Computed values

Formula & Symmetry & Functional & Result \\
\hline
C$_8$H$_{10}$CoN$_4$O$_6$S$_2$ & P$\bar{1}$ & r²SCAN+rVV10 shifted to the HSE06 gap & refractive index at 589 nm (at 60° from b) 1.56; refractive index at 589 nm (at 29° from a) 1.96; refractive index at 589 nm (at 38° from c) 2.01 \\
ordered Hg$_{0.5}$Cd$_{0.25}$Zn$_{0.25}$S & I$\bar{4}$2m & r²SCAN shifted to the HSE06 gap & refractive index at 589 nm (across c) 2.72; refractive index at 589 nm (along c) 2.76 \\
CsGa(SO$_4$)$_2$ & P$\bar{3}$ & r²SCAN shifted to the HSE06 gap & refractive index at 589 nm (across c) 1.60; refractive index at 589 nm (along c) 1.61 \\
Li2SrHgF8 & P-1 & r²SCAN shifted to the HSE06 gap & refractive index at 589 nm (at 49° from a) 1.43; refractive index at 589 nm (at 33° from b) 2.30; refractive index at 589 nm (at 40° from c) 3.53 \\